First-principles data

## K2Zn(CN)4 [Fd-3m]
revTPSS results
a-axis length: 12.687 angstrom
lab value: a = 12.529 Å